Calculated properties

With r2SCAN, we obtain for PtPb2 (I4/mcm, no. 140) a permittivity at 633 nm (ε1) of -10 and a permittivity at 633 nm (ε2) of 24. With r2SCAN, we obtain for LaMgZr2 (P4mm) a permittivity at 633 nm (ε1) of -10 and a permittivity at 633 nm (ε2) of 24. With r2SCAN, we obtain for Ti3ZnCN (P-3m1) a permittivity at 633 nm (ε1) of 2.3 and a permittivity at 633 nm (ε2) of 19. With r2SCAN, we obtain for W2Rh5Pt5 (C2/m) a permittivity at 633 nm (ε1) of -8.2 and a permittivity at 633 nm (ε2) of 49. Calculations on Mg5CuAg4 (P4/mmm) with r2SCAN yield a permittivity at 633 nm (ε1) of -13 and a permittivity at 633 nm (ε2) of 21. With r2SCAN, we obtain for La8NiCu2 (C2/m, no. 12) a permittivity at 633 nm (ε1) of -11 and a permittivity at 633 nm (ε2) of 24. Calculations on Ca2Cu4ZnGe3 (P-4m2, no. 115) with r2SCAN yield a permittivity at 633 nm (ε1) of -9.2 and a permittivity at 633 nm (ε2) of 11. Calculations on Sc4RhPt2 (R-3m) with r2SCAN yield a permittivity at 633 nm (ε1) of -3.3 and a permittivity at 633 nm (ε2) of 14. With r2SCAN, we obtain for YPtZn11 (C2/m, no. 12) a permittivity at 633 nm (ε1) of -11 and a permittivity at 633 nm (ε2) of 18. Calculations on CaMg3Zn (P21/m, no. 11) with r2SCAN yield a permittivity at 633 nm (ε1) of -18 and a permittivity at 633 nm (ε2) of 16. Calculations on TaNbAu2 (Pmma, no. 51) with r2SCAN yield a permittivity at 633 nm (ε1) of -1.6 and a permittivity at 633 nm (ε2) of 24. Calculations on Ti3Ir2In3 (P-62m) with r2SCAN yield a permittivity at 633 nm (ε1) of -1.5 and a permittivity at 633 nm (ε2) of 25. Calculations on La2FeCoSi2 (P-4m2, no. 115) with r2SCAN yield a permittivity at 633 nm (ε1) of 0.45 and a permittivity at 633 nm (ε2) of 15. With r2SCAN, we obtain for LaPt2Sb2 (P4/nmm, no. 129) a permittivity at 633 nm (ε1) of 2.4 and a permittivity at 633 nm (ε2) of 18. Calculations on Sc3Ir2In (P4/mmm, no. 123) with r2SCAN yield a permittivity at 633 nm (ε1) of -3.3 and a permittivity at 633 nm (ε2) of 17. Calculations on BaAgAl6 (P4/mmm, no. 123) with r2SCAN yield a permittivity at 633 nm (ε1) of 7.0 and a permittivity at 633 nm (ε2) of 26.